We ran r2SCAN linear response on BaRu<sub>2</sub>O<sub>6</sub> (P-31m) (transition: Néel) and found that its mean-field Néel temperature by linear response is 922 K, its Curie-Weiss temperature by linear response is -927 K, its magnon bandwidth by linear response is 202 meV and its magnon speed by linear response is 71.4 km/s.